Computed values

ωB97X-D3(BJ) gives gaseous SnO⁺ (doublet, cation of: tin monoxide) a distance between the tin and oxygen atoms of 1.967 angstrom.
HSE06 gives near-interfacial V_O defect with one H atom added, a-Al2O3 on a-InGa3Zn2O8 (1.1 Å into the amorphous InGa3Zn2O8 from interface 1) (remark: one site in one model) a total spin magnetization in charge state +1 of 0.00 μB, a H–Ga bond length, the shortest bond of the H atom, in charge state +1 of 1.567 angstrom and an IAO charge of the H atom, charge state +1 of -0.17 e.
ωB97M-V//ωB97X-D3(BJ) predicts that the gas-phase dissociative electron attachment e⁻ + Nb(NH2)2 → Nb(NH2)⁻ + NH2 (remark: not checked against measurements) has a thermodynamic energy threshold E_thr at 0 K of 3.43 eV.
RPBE//r2SCAN+rVV10 predicts that a neutral Ge atom on Ga's site in clean GaAs(001)-c(4×4)β surface (1.28 nm² cell) (remark: r2SCAN+rVV10 missed its lab check) has a segregation energy from the ninth atomic layer to the third atomic layer (negative if favourable) of -0.50 eV, a segregation energy from the ninth atomic layer to the fifth atomic layer (negative if favourable) of -0.12 eV and a segregation energy from the ninth atomic layer to the seventh atomic layer (negative if favourable) of 0.03 eV.
r2SCAN gives an In atom (bonded to 5 O; 2.84 Å from the defect) at interstitial H (charge -1; as a hydroxyl; nearest metals In at 2.4 Å, In at 2.7 Å, In at 2.7 Å, In at 2.7 Å and In at 2.8 Å) in amorphous In-Zn oxide (In:Zn = 5:1) (remark: not checked against measurements; a learned potential made the glass; it may ionize in a larger cell; metals trap two of the electrons, and in HSE06 such forms are almost never as stable as charge +1; without the cell's charged background, about 0.2 eV higher per unit of positive charge; with the core hole its sign may differ) a ΔEB(In 1s, initial state) with respect to the pristine-film In average of 0.19 eV and an initial-state In 1s core-level binding energy shift relative to the same atom in the defect-free structure of 0.13 eV.
r2SCAN-D4//ωB97X-D3(BJ) predicts that the gas-phase dissociative ionization e⁻ + WS2 → WS⁺ + S + 2 e⁻ (remark: not checked against measurements; a ground state's spin is unsure) has a thermodynamic energy threshold E_thr at 0 K of 12.91 eV.
HSE06-D3(BJ)//r2SCAN+rVV10 gives H2 adsorbed on a full inhibitor layer of 2,2,6,6-tetramethyl-3,5-heptanedione (enol) (bound by Hthd + OH* → C11H19O2* + H2O; 1.4 per nm²) on OH-terminated amorphous SiO2 (4.1 OH nm⁻²) (1.45 nm² cell) (remark: r2SCAN+rVV10 missed its lab check on layers' densities and losses; one patch of a glass that a learned potential made; the reference surface relaxed to a lower form; the slab has a lower form) a molecular E_ads, negative for exothermic adsorption of -0.06 eV.
HSE06-D3(BJ) on r2SCAN+rVV10 geometries gives an antiparallel bilayer of MoSe2 on WSe2 midway between AbA BaB and AbA CbC stacking (sites lettered from the bottom, anions in capitals, strained to a common lattice) (remark: not checked against measurements; sensitive to the layer spacing, which this method didn't relax) a total energy relative to the AbA BaB configuration of 40.83 meV per unit cell.
r2SCAN+rVV10//rev-vdW-DF2 gives the surface reaction CH3CH2CH2CH3_ads → CH3CH2CH2CH2_ads + H_ads on single-crystal Ni(111) (remark: not checked against measurements) a ΔrE for separately adsorbed species of 0.03 eV.
rev-vdW-DF2 predicts that TiBr4 adsorbed on Si-terminated C49-TiSi2(021) (axes a < c < b) (remark: this method missed its lab check on binding energies; some starts fell apart, so it may be short-lived) has a harmonic free energy of adsorption at 10 Pa and 200 °C of 0.74 eV, a harmonic free energy of adsorption at 10 Pa and 300 °C of 0.99 eV and a harmonic free energy of adsorption at 10 Pa and 400 °C of 1.24 eV.
CCSD(T)//ωB97X-D3(BJ) gives the gas-phase dissociative electron attachment e⁻ + SF5Cl → SF5⁻ + Cl (remark: not checked against measurements) a thermodynamic energy threshold E_thr at 0 K of -1.49 eV.
r2SCAN ΔSCF on r2SCAN+rVV10 geometries gives a Si atom (bonded to 4 Cl, and to O of the surface) of intact adsorbed SiCl4 on bare monoclinic HfO2(-111) (coverage 0.76 per nm²) (remark: not checked against measurements; at best metastable, as a reacted form is lower) a Si 2p3/2 binding energy shift relative to Si bonded to 4 Cl in gas-phase SiCl4 of -1.85 eV, an initial-state component of the Si 2p3/2 binding energy shift with respect to Si coordinated by 4 Cl atoms in gaseous SiCl4 of -0.51 eV and a Si 2p3/2 final-state shift (screening part only) vs. Si bonded to 4 Cl in SiCl4(g) of -1.34 eV.